Simulation summary

With DFT (r2SCAN), we obtain for orthorhombic B4Mo2Sc in Immm a density of states within about 0.2 eV of the Fermi level of 0.217 states/eV per atom.

With DFT (PBEsol), we obtain for InGa3As4 in Pmm2 (-0.5% biaxial strain in the (010) plane) a lowest optical phonon at the zone centre (negative if imaginary) of 52.88 cm⁻¹.

Calculations on triclinic ordered Al0.75Ga0.25O in P1 with DFT (PBEsol) yield an energy of formation of -2.21 eV/atom.

With hybrid DFT (HSE06), we obtain for rhombohedral sodium lanthanum sulfide in R-3m a volume of 25.6 Å³/atom.

With DFT-LDA, we obtain for tetragonal MoPd4 in I4/m (+2% (001) biaxial strain) a volume of 14.4 Å³/atom.

Calculations on RbScTeSe in P1 with PET-MAD-S 1.6 (machine-learned potential) yield a bulk modulus of 36 GPa.

With HSE12, we obtain for trigonal AlGa3N3P in P3m1 a calculated band gap of 0.00 eV.

Calculations on B2NP in R3m with SevenNet-l3i5 (machine-learned potential) (remark: doubtful: it relaxed to a cell whose proportions differ from the given one's by over 8%) yield an energy of formation of -0.32 eV/atom.